[SCAN+rVV10] KNaCdSnS4(100) in I-4, 13.9 Å slab: electron affinity (EA) = 3.9 eV
[GGA-PBEsol] Au4In2Sb(11-20) in R-3m, 5.4 Å slab (remark: doubtful): DOS within ~0.2 eV of EF = 0.376 states/eV per atom
[optB88-vdW] YPd6Al in P4/mmm, H_i^{0} center, relative to the pure elements, supercell of 32 atoms (remark: doubtful: it includes the strain energy of another functional's geometry): defect formation enthalpy ΔHf = -0.2 eV
[SevenNet-l3i5 (machine-learned potential)] Ir7NiSn2Ge2 in Cm: formation energy = -0.1 eV atom⁻¹
[HSE] VIr6Rh in P4/mmm, H_i^{0} center, 32-atom host supercell: DOS within ~0.4 eV of EF = 0.659 states/eV per atom
[HISS] Au6In2Sn(100) in C2/m, 4.3 Å slab (remark: doubtful): workfunction = 4.3 eV
[r2SCAN+rVV10] LaCoGe3 in I4mm, (100) surface, 4.3 Å film: DOS within ~0.2 eV of EF = 0.903 states/eV per atom
[SevenNet-0 (machine-learned potential)] Ta4FeRh in P4/mcc: lowest zone-centre optic mode frequency (negative when imaginary) = 65.92 1/cm
[GGA-PBEsol] chalcopyrite CuAlS2, Fe_Cu center, substitution level 1/8: computed occupied-unoccupied gap = 0.510 eV
[PET-MAD-S 1.6 (machine-learned potential)] TiHfCN in P4mm, Zr_Ti center (next to 5 C and 1 N), substitution level 1/12: energy of substitution = 0.0 eV
[GGA-PBEsol] WRh8, (110) film, about 11 Å thick ({100} on the underlying cubic axes), with Co for the outermost Rh: workfunction = 4.5 eV
[r2SCAN+D3(BJ)] GaSF in P3m1, free-standing 2D crystal, 2 monolayers (remark: doubtful): valence band maximum below the vacuum level = 4.1 eV
[r²SCAN] In2Ga2AlSb5 in I-4m2, (100) surface, 6.7 Å film: surface energy σ = 0.5 J/m²
[GGA-PBEsol] Hf4CuP in P4/mcc, (101) surface, 4.0 Å film: DOS within ~0.2 eV of EF = 0.932 states/eV per atom
[PET-OMat-S (machine-learned potential)] CoPtNi2Ge2 in P4mm: V/N = 13 Å^3/atom
[PET-MAD-S 1.6 (machine-learned potential)] Hf2MoGa5 in I4/mmm, V_Mo^{0} center, relative to the pure elements, supercell of 32 atoms: defect formation enthalpy ΔHf = 0.0 eV